Within r2SCAN, tetragonal Pt3Al (P4/mbm, No. 127) is found to have a mean Bader atomic volume of platinum of 18.1 Å³ and a mean Bader atomic volume of aluminum of 4.8 Å³.